{"formula": "CeCr2O8Tl", "sg": "C2/m", "xc": "r2SCAN+U shifted to the HSE06 gap", "long-wavelength index of refraction": 1.95, "ε_inf": 3.79, "refractive index at 589 nm": 2.01, "Δn (long-wavelength limit)": 0.075, "refractive-index anisotropy at 589 nm": 0.079, "absorption threshold for vertical transitions at α = 1 μm⁻¹ [eV]": 4.54}
{"formula": "PbYbF6", "sg": "C2/m", "xc": "r2SCAN shifted to the HSE06 gap", "long-wavelength index of refraction": 1.55, "ε_inf": 2.40, "refractive index at 589 nm": 1.64, "Δn (long-wavelength limit)": 0.014, "refractive-index anisotropy at 589 nm": 0.041, "absorption threshold for vertical transitions at α = 1 μm⁻¹ [eV]": 2.41}
{"formula": "F5Fe2O2", "sg": "Imma", "xc": "r2SCAN+U shifted to the HSE06 gap", "long-wavelength index of refraction": 2.47, "refractive index at 589 nm": 1.17}
{"formula": "Cs2I4Ni", "sg": "P4/mmm", "xc": "r2SCAN+U+rVV10 shifted to the HSE06 gap", "long-wavelength index of refraction": 1.82, "ε_inf": 3.32, "refractive index at 589 nm": 1.92, "Δn (long-wavelength limit)": 0.171, "refractive-index anisotropy at 589 nm": 0.265, "absorption threshold for vertical transitions at α = 1 μm⁻¹ [eV]": 2.46}
{"formula": "Ag2CaF6", "sg": "P-1", "xc": "r2SCAN+rVV10 shifted to the HSE06 gap", "long-wavelength index of refraction": 1.78, "ε_inf": 3.19, "refractive index at 589 nm": 1.89, "Δn (long-wavelength limit)": 0.428, "refractive-index anisotropy at 589 nm": 0.591, "Abbe no.": 6.0}
{"formula": "Cl8H2KMn", "sg": "P-1", "xc": "r2SCAN+U+rVV10 shifted to the HSE06 gap", "long-wavelength index of refraction": 2.09, "ε_inf": 4.40, "refractive index at 589 nm": 1.94, "Δn (long-wavelength limit)": 0.463, "refractive-index anisotropy at 589 nm": 0.378, "absorption threshold for vertical transitions at α = 1 μm⁻¹ [eV]": 1.39}
{"formula": "InVSe3", "sg": "P21/m", "xc": "r2SCAN shifted to the HSE06 gap", "long-wavelength index of refraction": 3.07, "ε_inf": 9.40, "refractive index at 589 nm": 3.79, "Δn (long-wavelength limit)": 0.010, "refractive-index anisotropy at 589 nm": 0.897, "absorption threshold for vertical transitions at α = 1 μm⁻¹ [eV]": 1.18}
{"formula": "CaBiF6", "sg": "R-3", "xc": "r2SCAN shifted to the HSE06 gap", "long-wavelength index of refraction": 1.63, "ε_inf": 2.65, "refractive index at 589 nm": 1.45, "Δn (long-wavelength limit)": 0.038, "refractive-index anisotropy at 589 nm": 0.044, "absorption threshold for vertical transitions at α = 1 μm⁻¹ [eV]": 1.63}
{"formula": "iron(II) sulfide", "sg": "Cmme", "xc": "r2SCAN+rVV10 shifted to the HSE06 gap", "long-wavelength index of refraction": 2.82, "ε_inf": 8.12, "refractive index at 589 nm": 3.23, "Δn (long-wavelength limit)": 0.932, "refractive-index anisotropy at 589 nm": 1.495, "absorption threshold for vertical transitions at α = 1 μm⁻¹ [eV]": 2.24}
{"formula": "CsLiCuBr4", "sg": "P-1", "xc": "r2SCAN+rVV10 shifted to the HSE06 gap", "long-wavelength index of refraction": 1.90, "ε_inf": 3.59, "refractive index at 589 nm": 2.37, "Δn (long-wavelength limit)": 0.070, "refractive-index anisotropy at 589 nm": 0.378, "absorption threshold for vertical transitions at α = 1 μm⁻¹ [eV]": 2.10}
{"formula": "BaFe2NdO5", "sg": "P4/mmm", "xc": "r2SCAN+U shifted to the HSE06 gap", "long-wavelength index of refraction": 2.58, "ε_inf": 6.87, "refractive index at 589 nm": 1.85, "Δn (long-wavelength limit)": 0.960, "refractive-index anisotropy at 589 nm": 1.628, "absorption threshold for vertical transitions at α = 1 μm⁻¹ [eV]": 1.62}
{"formula": "Ce2LiNaS4", "sg": "Imma", "xc": "r2SCAN shifted to the HSE06 gap", "long-wavelength index of refraction": 2.12, "ε_inf": 4.47, "refractive index at 589 nm": 2.20, "Δn (long-wavelength limit)": 0.003, "refractive-index anisotropy at 589 nm": 0.005, "absorption threshold for vertical transitions at α = 1 μm⁻¹ [eV]": 2.65}
{"formula": "BiF6Mg", "sg": "R-3", "xc": "r2SCAN shifted to the HSE06 gap", "long-wavelength index of refraction": 1.74, "ε_inf": 3.02, "refractive index at 589 nm": 1.47, "Δn (long-wavelength limit)": 0.173, "refractive-index anisotropy at 589 nm": 0.335, "absorption threshold for vertical transitions at α = 1 μm⁻¹ [eV]": 1.58}
{"formula": "N4Pr2Pu", "sg": "Pbam", "xc": "r2SCAN shifted to the HSE06 gap", "long-wavelength index of refraction": 3.01, "ε_inf": 9.10, "refractive index at 589 nm": 3.33, "Δn (long-wavelength limit)": 0.396, "refractive-index anisotropy at 589 nm": 0.418, "absorption threshold for vertical transitions at α = 1 μm⁻¹ [eV]": 1.91}
{"formula": "AsCuO5Ru", "sg": "P-1", "xc": "r2SCAN shifted to the HSE06 gap", "long-wavelength index of refraction": 2.83, "ε_inf": 8.14, "refractive index at 589 nm": 3.11, "Δn (long-wavelength limit)": 0.913, "refractive-index anisotropy at 589 nm": 1.774, "absorption threshold for vertical transitions at α = 1 μm⁻¹ [eV]": 1.60}
{"formula": "Br2Ce", "sg": "R3m", "xc": "r2SCAN+rVV10 shifted to the HSE06 gap", "long-wavelength index of refraction": 2.35, "ε_inf": 5.56, "refractive index at 589 nm": 2.28, "Δn (long-wavelength limit)": 0.531, "refractive-index anisotropy at 589 nm": 0.482, "absorption threshold for vertical transitions at α = 1 μm⁻¹ [eV]": 1.50}
{"formula": "FeKLuS3", "sg": "Cm", "xc": "r2SCAN shifted to the HSE06 gap", "long-wavelength index of refraction": 2.29, "ε_inf": 5.29, "refractive index at 589 nm": 2.38, "Δn (long-wavelength limit)": 0.543, "refractive-index anisotropy at 589 nm": 0.693, "absorption threshold for vertical transitions at α = 1 μm⁻¹ [eV]": 1.87}
{"formula": "Ce3Li3PaS8", "sg": "R-3m", "xc": "r2SCAN shifted to the HSE06 gap", "long-wavelength index of refraction": 2.34, "ε_inf": 5.50, "refractive index at 589 nm": 2.19, "Δn (long-wavelength limit)": 0.208, "refractive-index anisotropy at 589 nm": 0.040, "absorption threshold for vertical transitions at α = 1 μm⁻¹ [eV]": 1.51}
{"formula": "Ag2CoF7Ni", "sg": "Imma", "xc": "r2SCAN+U shifted to the HSE06 gap", "long-wavelength index of refraction": 1.86, "ε_inf": 3.48, "refractive index at 589 nm": 2.03, "Δn (long-wavelength limit)": 0.335, "refractive-index anisotropy at 589 nm": 0.925, "absorption threshold for vertical transitions at α = 1 μm⁻¹ [eV]": 1.98}
{"formula": "CoS3TlV", "sg": "P2_1/m", "xc": "r2SCAN shifted to the HSE06 gap", "long-wavelength index of refraction": 3.37, "ε_inf": 11.4, "refractive index at 589 nm": 3.34, "Δn (long-wavelength limit)": 0.605, "refractive-index anisotropy at 589 nm": 0.163, "absorption threshold for vertical transitions at α = 1 μm⁻¹ [eV]": 1.14}
{"formula": "CrF8Na2", "sg": "C2/m", "xc": "r2SCAN shifted to the HSE06 gap", "long-wavelength index of refraction": 1.67, "ε_inf": 2.79, "refractive index at 589 nm": 1.75, "Δn (long-wavelength limit)": 0.175, "refractive-index anisotropy at 589 nm": 0.217, "absorption threshold for vertical transitions at α = 1 μm⁻¹ [eV]": 2.42}
{"formula": "Ba3BiHf2O9", "sg": "P-3m1", "xc": "r2SCAN shifted to the HSE06 gap", "long-wavelength index of refraction": 2.40, "ε_inf": 5.74, "refractive index at 589 nm": 2.02, "Δn (long-wavelength limit)": 0.001, "refractive-index anisotropy at 589 nm": 0.006, "absorption threshold for vertical transitions at α = 1 μm⁻¹ [eV]": 1.30}
{"formula": "C20H18I4N4O2", "sg": "P-1", "xc": "r2SCAN+rVV10 shifted to the HSE06 gap", "long-wavelength index of refraction": 2.70, "refractive index at 589 nm": 1.34}
{"formula": "Co2La2O3Se2", "sg": "I4/mmm", "xc": "r2SCAN shifted to the HSE06 gap", "long-wavelength index of refraction": 2.31, "ε_inf": 5.35, "refractive index at 589 nm": 2.39, "Δn (long-wavelength limit)": 0.094, "refractive-index anisotropy at 589 nm": 0.110, "Abbe no.": 24}